DFT results

formula  symmetry  method  formation energy from the elements [eV/atom]
NaYCu$_{2}$P$_{2}$  #164  DFT-r2SCAN  -0.9
YAcNpO6  P-31c  r2SCAN+U  -3.5